Computed values

- wurtzite gallium mononitride [No. 186], P–P defect pair (PN–PN), charge 0, atom: P with 4 Ga at 2.19 to 2.21 Å, part of the defect: r2SCAN ground-state partial charge on phosphorus from Bader analysis -1.03 e
- 4H-carborundum, P–O defect pair (P_C–O_i), 4H polytype, charge -1, on the C site with 4 Si at 1.89 Å, atom: P with 4 Si at 2.14 to 2.19 Å, part of the defect: r2SCAN ground-state partial charge on phosphorus from Bader analysis -2.03 e
- wolfram [No. 229], phosphorus on the tungsten sublattice at the γus configuration for (112) slip by 1/2[11-1]: r2SCAN net atomic charge of P from Bader analysis, site nearest the fault plane -1.05 e, distance between phosphorus and its closest atom, for P on the site nearest the fault plane 2.534 Å, phosphorus Bader net charge away from the fault (bulk-like site) -0.93 e, P nearest-neighbour distance far from the fault plane 2.728 Å, relaxation volume far from the fault -3.9 Å³
- bare InP(110), surface P atom (bonded to H and 3 In; 0.4 Å below the adsorbate-free surface's top heavy atom) beside reacted HBr (split into Br (on In) and H (on P)), coverage 0.68 per nm²: r2SCAN on r2SCAN+rVV10 geometries (remark: other products may be lower) Bader effective charge of phosphorus in the ground state -0.19 e, P Bader charge (core-hole state, incl. hole charge) -0.58 e
- sinoite (disilicon dinitride oxide), P–H defect pair (P_Si–H_i), charge -2, atom: P with 2 N at 1.78 to 1.82 Å and 1 Si at 2.28 Å, part of the defect: r2SCAN ground-state partial charge on phosphorus from Bader analysis 0.66 e
- 3C-gallium monophosphide, N-for-P substitution (NP), charge 0, atom: P with 4 Ga at 2.36 Å, 5.4 Å from the defect: r2SCAN ground-state partial charge on phosphorus from Bader analysis -0.80 e, Bader charge difference Δq of P (defective minus pristine crystal) 0.00 e
- elemental ruthenium [No. 194], P–vacancy complex, P coordinated by 12 Ru: r2SCAN partial charge on phosphorus from Bader analysis -0.34 e, P Bader volume 13.6 Å³
- bare Mo(110) slab, P atom (bonded to 4 Mo of the surface) of reacted PH3 (split into P (on Mo) and 3 × H (on Mo)), adsorbed at an areal density of 0.89/nm²: r2SCAN on r2SCAN+rVV10 geometries (remark: other products may be lower) Bader effective charge of phosphorus in the ground state -0.74 e, P Bader charge (core-hole state, incl. hole charge) -0.86 e, Bader electrons gained by the adsorbate upon core-hole creation (overestimates the charge transfer) 1.12
- titanium disilicide [No. 70], P interstitial (P_i), another low site, P takes a site of Si and pushes that atom out, P next to 3 Si and 4 Ti, host Si displaced off the lattice sites, 0.44 Å from the nearest ideal Si site: r2SCAN partial charge on phosphorus from Bader analysis -1.53 e, P Bader volume 17.4 Å³
- diamond-cubic Ge [Fd-3m], P on Ge's site next to interstitial H, at the measured lattice, charge 0, atom: P with 3 Ge at 2.38 Å, part of the defect: r2SCAN ground-state partial charge on phosphorus from Bader analysis -0.56 e
- P atom occupying an W site in amorphous W2N, mean value over the sites sampled: r2SCAN (remark: a learned potential made the glass) atoms-in-molecules (AIM) charge on P -0.99 e, Bader volume of P 15.7 Å³, local magnetic moment of P 0.0 μ_B, shortest interatomic distance from P 2.42 Å
- F/a-Al2O3 at 7.2 F atoms nm⁻², P atom (bonded to 3 H, and to Al of the surface) of intact adsorbed PH3, adsorbed at an areal density of 0.90/nm²: r2SCAN on r2SCAN+rVV10 geometries (remark: one small patch, and a learned potential made the glass; the surface is metastable, as it has a lower form) Bader effective charge of phosphorus in the ground state 1.40 e, P Bader charge (core-hole state, incl. hole charge) 0.20 e, Bader electrons gained by the adsorbate upon core-hole creation (overestimates the charge transfer) 0.13
- α-quartz silicon(IV) oxide, P–O defect pair (P_Si–O_i), charge +1, atom: P with 4 O at 1.52 to 1.58 Å, part of the defect: r2SCAN ground-state partial charge on phosphorus from Bader analysis 3.78 e